First-principles data

* CaSi₂₃ (Pm3̄n): r2SCAN meta-GGA n(Si 3p) per atom summed over filled states 2.8, band center ε_3p − EF of occupied Si states -4.44 eV
* Gd3NiAlS7 (P63): r2SCAN meta-GGA n(Gd 5d) per atom summed over filled states 1.8, n(Gd 4f) per atom summed over filled states 7.1, mean energy of the filled gadolinium 4f states measured from the valence band edge -4.62 eV, n(Ni 3d) per atom summed over filled states 8.5, mean energy of the filled nickel 3d states measured from the valence band edge -2.21 eV, n(Al 3p) per atom summed over filled states 1.6
* DyAgGe (P6̄2m): r2SCAN meta-GGA n(Ge 4p) per atom summed over filled states 3.3, band center ε_4p − EF of occupied Ge states -2.61 eV
* Tl₂Cu₂MnBr₆ (C2/m): r²SCAN+U+rVV10 n(Tl 6s) per atom summed over filled states 2.0, mean energy of the filled thallium 6s states measured from the valence band edge -4.63 eV, n(Tl 6p) per atom summed over filled states 0.8, n(Cu 3d) per atom summed over filled states 9.8, mean energy of the filled copper 3d states measured from the valence band edge -1.12 eV, n(Mn 3d) per atom summed over filled states 5.2
* Tl2Cr3O12 (Pbcn): r2SCAN meta-GGA n(Tl 6s) per atom summed over filled states 0.7, mean energy of the filled thallium 6s states measured from the valence band edge -5.46 eV, n(Tl 6p) per atom summed over filled states 0.6, mean energy of the filled thallium 6p states measured from the valence band edge -3.48 eV, n(Cr 3d) per atom summed over filled states 3.9, mean energy of the filled chromium 3d states measured from the valence band edge -3.43 eV
* MgTiCoIr (F4̄3m): r2SCAN meta-GGA n(Ti 3d) per atom summed over filled states 2.9, band center ε_3d − EF of occupied Ti states -2.30 eV, n(Co 3d) per atom summed over filled states 8.0, band center ε_3d − EF of occupied Co states -1.65 eV, n(Ir 5d) per atom summed over filled states 8.3, band center ε_5d − EF of occupied Ir states -3.05 eV
* MgNi₃Si₆ (R3̄m): r2SCAN meta-GGA n(Ni 3d) per atom summed over filled states 8.9, band center ε_3d − EF of occupied Ni states -3.64 eV, n(Si 3p) per atom summed over filled states 3.0, band center ε_3p − EF of occupied Si states -4.67 eV
* Mo2Rh5Pt5 (C2/m): r2SCAN meta-GGA n(Mo 4d) per atom summed over filled states 5.0, band center ε_4d − EF of occupied Mo states -3.49 eV, n(Rh 4d) per atom summed over filled states 8.2, band center ε_4d − EF of occupied Rh states -3.06 eV, n(Pt 5d) per atom summed over filled states 8.8, band center ε_5d − EF of occupied Pt states -3.92 eV
* ScTiCoRu (P4mm): r2SCAN meta-GGA n(Sc 3d) per atom summed over filled states 1.9, band center ε_3d − EF of occupied Sc states -2.15 eV, n(Ti 3d) per atom summed over filled states 2.8, band center ε_3d − EF of occupied Ti states -2.39 eV, n(Co 3d) per atom summed over filled states 7.9, band center ε_3d − EF of occupied Co states -2.14 eV
* Rb3OF (C2/c): r²SCAN+rVV10 n(Rb 4p) per atom summed over filled states 6.0, mean energy of the filled rubidium 4p states measured from the valence band edge -10.99 eV, n(O 2p) per atom summed over filled states 5.4, mean energy of the filled oxygen 2p states measured from the valence band edge -0.23 eV, n(F 2p) per atom summed over filled states 5.8, mean energy of the filled fluorine 2p states measured from the valence band edge -4.06 eV
* AuGaGe (P6₃mc): r2SCAN meta-GGA n(Au 5d) per atom summed over filled states 9.6, band center ε_5d − EF of occupied Au states -5.53 eV, n(Ga 4s) per atom summed over filled states 1.2, band center ε_4s − EF of occupied Ga states -7.19 eV, n(Ga 4p) per atom summed over filled states 2.1, band center ε_4p − EF of occupied Ga states -4.53 eV
* Heusler Pd₂ZrSn: r2SCAN meta-GGA n(Sn 5p) per atom summed over filled states 3.0, band center ε_5p − EF of occupied Sn states -3.55 eV